With r2SCAN meta-GGA, we obtain for HgAl2PbCl4 (C2/m) a volume of 26 Å³ per atom.
With PET-MAD-S 1.6+D3(BJ) (machine-learned potential), we obtain for Ba₂PtSe (R3̄m, rhombohedral) a volume of 34 Å³ per atom.
Calculations on TaNbRu3Co3 (P4mm) with GGA-PBEsol yield a bulk modulus of 281 GPa.
Calculations on Ga₆Se₅S (P3m1, trigonal) (uniaxial strain ∥ [11̄00]: +1.6%) with r2SCAN+D3(BJ) yield an energy relative to the unstrained cell of 1.827 meV/atom and a uniaxial stress, positive in tension of 1.517 GPa.